Calculations on the (11-20) facet of KNaPH [P3m1] (slab thickness = 9.9 Å) with HISS yield an E_vac − E_VBM of 3.5 eV.
With OFR2, we obtain for Lu substituting for Y (next to 2 As and 4 Se) in Y4AsSe3 [Pm-3m] (1 in 16) a mean density of states in a window of roughly ±0.4 eV centred on EF of 0.436 states/eV per atom.
With HSE, we obtain for the (0001) facet of TaW2Mo2 [R-3m] (slab thickness = 13.7 Å) (remark: doubtful: it includes the strain energy of another functional's geometry) a surface energy γ of 3.4 J/m².
With GGA-PBEsol, we obtain for a Ni_Ir center in a sheet of IrSF (substitution level 1/12) a substitution energy E_sub of -0.1 eV.
Calculations on a S_O center in YbBi2O4I [P4/mmm] (substitution level 1/16) with HSE yield a substitution energy E_sub of 3.2 eV.
With TASK, we obtain for a V_Cr^{×} center in CrAsSe [P213] (supercell size: 24 atoms) a net spin magnetization integrated over the cell of 17.99 Bohr magnetons and a maximum site-projected spin moment of 3.440 Bohr magnetons.
Calculations on UCuSb2 [P4/nmm] with optB86b-vdW+SOC yield a mean density of states in a window of roughly ±0.2 eV centred on EF of 1.473 states/eV per atom, a maximum site-projected spin moment of 1.735 Bohr magnetons and a largest orbital moment magnitude on any atom of 2.466 Bohr magnetons.
With optB88-vdW, we obtain for Re substituting for Sn in kesterite Cu2ZnSnSe4 [I-4] (1 in 5) a net spin magnetization integrated over the cell of 1.074 Bohr magnetons and a maximum site-projected spin moment of 0.642 Bohr magnetons.
Calculations on a neutral Al vacancy (12-fold site) in Mo3Co2PtAl2 [Pm] (32-atom cell, from the pure elements) with GGA-PBEsol yield a defect formation energy of 2.8 eV.
Calculations on the (10-10) surface of CaZnSn [P63mc] (16.0 Å film) with GGA-PBEsol yield a mean density of states in a window of roughly ±0.2 eV centred on EF of 0.396 states/eV per atom.
Calculations on MnSeF [P3m1] with rVV10 (remark: without LO-TO splitting) yield a highest phonon wavenumber at q = 0 (without LO–TO splitting) of 294 cm-1.
Calculations on Sn substituting for As in MgHgSi2As4 [I-4] (1 in 20) with GGA-PBEsol yield a substitution energy E_sub of 1.4 eV.
Calculations on Ti3Mo2Al [P4/mmm] with r²SCAN yield a volume per atom of 16 A^3/atom.
Calculations on a H_O center in tetragonal LaVO4 [I41/amd] (doped with 3.12% hydrogen) with vdW-DF-C09 yield a net spin magnetization integrated over the cell of 1 Bohr magnetons and a maximum site-projected spin moment of 0.811 Bohr magnetons.
With PET-OMAD-S (machine-learned potential), we obtain for the (101) facet of ThCr2Si2-type BaRu2As2 (slab thickness = 7.8 Å) a surface energy γ of 1.3 J/m².
With BEEF-vdW, we obtain for Nb3W2Mo [P4mm] a mean density of states in a window of roughly ±0.2 eV centred on EF of 0.649 states/eV per atom.
With GGA-PBEsol, we obtain for the (010) facet of Ga2SSeTe [Cc] (slab thickness = 6.9 Å) a conduction band minimum below the vacuum level of 4.5 eV.
Calculations on Cd4ZnS4Se [Imm2] with r²SCAN yield an a of 4.105 Å, a unit-cell parameter b of 4.105 Å and a cell parameter along the c axis of 29.38 Å.
Calculations on a V_Br^{×} center (3-fold site) in Cs2ThBr5I [I4mm] (supercell size: 36 atoms) with DFT-LDA yield a net spin magnetization integrated over the cell of 1.003 Bohr magnetons and a maximum site-projected spin moment of 0.352 Bohr magnetons.
With r²SCAN, we obtain for In4Si [P-1] a mean density of states in a window of roughly ±0.4 eV centred on EF of 0.404 states/eV per atom and a highest zone-center phonon frequency of the computed cell of 234.9 cm-1.
With vdW-DF-cx, we obtain for the (010) surface of Ti2Ru [Cmcm] (6.6 Å film) a work function of 4.5 eV.
Calculations on a V_Zr^{×} center in a sheet of ZrTe3 (Te-rich environment, 32 atoms per supercell) with r²SCAN yield a defect formation energy of 1.5 eV.
Calculations on a V_Pb^{×} center in K2PbSeTe [P21/m] (40-atom cell, chemical potentials of the pure elements) with r²SCAN+rVV10 yield a defect formation energy of 2.7 eV.
With HSE, we obtain for the (100) facet of La4Cu2O [I4/mmm] (slab thickness = 4.9 Å) a work function of 2.5 eV.